DFT results

compound, symmetry, functional, remark, result
Mn2ZnGeO6, "R3, no. 146", PET-OMat-S (machine-learned potential), -, polycrystalline shear modulus in the Voigt-Reuss-Hill approximation 62.01 GPa; Hill-averaged Young's modulus 162.1 GPa; c11 280.6 GPa; c12 116.5 GPa; c13 74.18 GPa; c33 199.5 GPa
CuNi2Co2, "R3m, no. 160", MACE-MPA-0 (machine-learned potential), -, polycrystalline shear modulus in the Voigt-Reuss-Hill approximation 89.39 GPa; Hill-averaged Young's modulus 231.4 GPa; c11 339.6 GPa; c12 133.9 GPa; c13 97.43 GPa; c33 353.1 GPa
Ga2Au2Co, "P3m1, no. 156", r²SCAN, doubtful, polycrystalline shear modulus in the Voigt-Reuss-Hill approximation 24.90 GPa; Hill-averaged Young's modulus 69.18 GPa; c11 145.9 GPa; c12 103.1 GPa; c13 66.34 GPa; c33 172.9 GPa
CuAg2OsO4, "P2/m, no. 10", MACE-MPA-0 (machine-learned potential), doubtful: it relaxed to a cell whose proportions differ from the given one's by over 8%, polycrystalline shear modulus in the Voigt-Reuss-Hill approximation 19.67 GPa; Hill-averaged Young's modulus 54.75 GPa; Poisson's ratio (Voigt–Reuss–Hill average) 0.392; polycrystalline longitudinal sound velocity 3.666 km s⁻¹; polycrystalline shear wave velocity 1.545 km s⁻¹; Debye temperature (elastic) 218.8 K
Au6Ta7, "R-3m, no. 166", EAM (force field), -, polycrystalline shear modulus in the Voigt-Reuss-Hill approximation 34.21 GPa; Hill-averaged Young's modulus 96.57 GPa; c11 261.2 GPa; c12 164.8 GPa; c13 142.3 GPa; c33 226.5 GPa
Sn4AgCo15, "P4/mmm, no. 123", r²SCAN, doubtful, polycrystalline shear modulus in the Voigt-Reuss-Hill approximation 58.20 GPa; Hill-averaged Young's modulus 153.5 GPa; c11 172.6 GPa; c12 118.2 GPa; c13 125.5 GPa; c33 193.2 GPa
MoMn5Si2, "P-4m2, no. 115", PET-OMat-S (machine-learned potential), -, polycrystalline shear modulus in the Voigt-Reuss-Hill approximation 113.7 GPa; Hill-averaged Young's modulus 289.0 GPa; c11 365.4 GPa; c12 130.3 GPa; c13 138.3 GPa; c33 346.3 GPa
V2NbAs, "Cmcm, no. 63", PET-MAD-S 1.6 (machine-learned potential), -, polycrystalline shear modulus in the Voigt-Reuss-Hill approximation 76.28 GPa; Hill-averaged Young's modulus 200.8 GPa; Poisson's ratio (Voigt–Reuss–Hill average) 0.316; polycrystalline longitudinal sound velocity 6.158 km s⁻¹; polycrystalline shear wave velocity 3.193 km s⁻¹; Debye temperature (elastic) 431.8 K